{"compound": "amorphous B69C31 (at.%, 2.101 g/cc)", "method": "r2SCAN+rVV10", "remark": "a learned potential made the glass; this method failed its lab check; its conductivities tend to be low", "Allen–Feldman thermal conductivity κ_AF at T = 600 K [W/(m·K)]": 2.00}
{"compound": "glassy SiLaAlOxNy (Si:La:Al = 65:30:5, O:N = 81:19)", "method": "r2SCAN+rVV10", "remark": "a learned potential made the glass; this method failed its lab check; its conductivities tend to be low", "Allen–Feldman thermal conductivity κ_AF at T = 100 K [W/(m·K)]": 0.358, "Allen–Feldman thermal conductivity κ_AF at T = 150 K [W/(m·K)]": 0.497, "Allen–Feldman thermal conductivity κ_AF at T = 200 K [W/(m·K)]": 0.597, "Allen–Feldman thermal conductivity κ_AF at T = 250 K [W/(m·K)]": 0.670, "Allen–Feldman thermal conductivity κ_AF at T = 400 K [W/(m·K)]": 0.798, "Allen–Feldman thermal conductivity κ_AF at T = 500 K [W/(m·K)]": 0.843}
{"compound": "amorphous Al0.85Si0.15O0.63N0.63", "method": "r2SCAN+rVV10", "remark": "a learned potential made the glass; this method failed its lab check; its conductivities tend to be low", "Allen–Feldman thermal conductivity κ_AF at T = 600 K [W/(m·K)]": 1.85}
{"compound": "amorphous (SiO2)0.851(B2O3)0.08(Al2O3)0.069", "method": "r2SCAN+rVV10", "remark": "a learned potential made the glass; this method failed its lab check; its conductivities tend to be low", "Allen–Feldman thermal conductivity κ_AF at T = 100 K [W/(m·K)]": 0.437, "Allen–Feldman thermal conductivity κ_AF at T = 150 K [W/(m·K)]": 0.609, "Allen–Feldman thermal conductivity κ_AF at T = 200 K [W/(m·K)]": 0.729, "Allen–Feldman thermal conductivity κ_AF at T = 250 K [W/(m·K)]": 0.817, "Allen–Feldman thermal conductivity κ_AF at T = 400 K [W/(m·K)]": 0.974, "Allen–Feldman thermal conductivity κ_AF at T = 500 K [W/(m·K)]": 1.03}
{"compound": "amorphous Si73Zr12Ti9B6 oxide", "method": "r2SCAN+rVV10", "remark": "a learned potential made the glass; this method failed its lab check; its conductivities tend to be low", "Allen–Feldman thermal conductivity κ_AF at T = 600 K [W/(m·K)]": 0.943}
{"compound": "amorphous (HfO2)0.51(TiO2)0.39(ZrO2)0.1", "method": "r2SCAN+rVV10", "remark": "a learned potential made the glass; this method failed its lab check; its conductivities tend to be low", "Allen–Feldman thermal conductivity κ_AF at T = 600 K [W/(m·K)]": 1.06}
{"compound": "amorphous B56H44 at 1.771 g/cm³", "method": "r2SCAN+rVV10", "remark": "a learned potential made the glass; the glass is under strong stress; this method failed its lab check; its conductivities tend to be low", "Allen–Feldman thermal conductivity κ_AF at T = 600 K [W/(m·K)]": 1.09}
{"compound": "amorphous 70TeO2·30B2O3", "method": "r2SCAN+rVV10", "remark": "a learned potential made the glass; this method failed its lab check; its conductivities tend to be low", "Allen–Feldman thermal conductivity κ_AF at T = 100 K [W/(m·K)]": 0.287, "Allen–Feldman thermal conductivity κ_AF at T = 150 K [W/(m·K)]": 0.362, "Allen–Feldman thermal conductivity κ_AF at T = 200 K [W/(m·K)]": 0.414, "Allen–Feldman thermal conductivity κ_AF at T = 250 K [W/(m·K)]": 0.452, "Allen–Feldman thermal conductivity κ_AF at T = 400 K [W/(m·K)]": 0.521, "Allen–Feldman thermal conductivity κ_AF at T = 500 K [W/(m·K)]": 0.547}
{"compound": "amorphous Ga12Ge46As11Se31 (at.%)", "method": "r2SCAN+rVV10", "remark": "a learned potential made the glass; this method failed its lab check; its conductivities tend to be low", "Allen–Feldman thermal conductivity κ_AF at T = 600 K [W/(m·K)]": 0.262}
{"compound": "amorphous HfO2–GeO2 (92 mol% HfO2, 8 mol% GeO2)", "method": "r2SCAN+rVV10", "remark": "a learned potential made the glass; this method failed its lab check; its conductivities tend to be low", "Allen–Feldman thermal conductivity κ_AF at T = 100 K [W/(m·K)]": 0.405, "Allen–Feldman thermal conductivity κ_AF at T = 150 K [W/(m·K)]": 0.558, "Allen–Feldman thermal conductivity κ_AF at T = 200 K [W/(m·K)]": 0.677, "Allen–Feldman thermal conductivity κ_AF at T = 250 K [W/(m·K)]": 0.764, "Allen–Feldman thermal conductivity κ_AF at T = 400 K [W/(m·K)]": 0.908, "Allen–Feldman thermal conductivity κ_AF at T = 500 K [W/(m·K)]": 0.953}
{"compound": "amorphous Si75Y25 oxide", "method": "r2SCAN+rVV10", "remark": "a learned potential made the glass; this method failed its lab check; its conductivities tend to be low", "Allen–Feldman thermal conductivity κ_AF at T = 600 K [W/(m·K)]": 0.928}
{"compound": "amorphous Hf0.91Sc0.09O1.76N0.13", "method": "r2SCAN+rVV10", "remark": "a learned potential made the glass; this method failed its lab check; its conductivities tend to be low", "Allen–Feldman thermal conductivity κ_AF at T = 100 K [W/(m·K)]": 0.400, "Allen–Feldman thermal conductivity κ_AF at T = 150 K [W/(m·K)]": 0.557, "Allen–Feldman thermal conductivity κ_AF at T = 200 K [W/(m·K)]": 0.678, "Allen–Feldman thermal conductivity κ_AF at T = 250 K [W/(m·K)]": 0.767, "Allen–Feldman thermal conductivity κ_AF at T = 400 K [W/(m·K)]": 0.912, "Allen–Feldman thermal conductivity κ_AF at T = 500 K [W/(m·K)]": 0.956}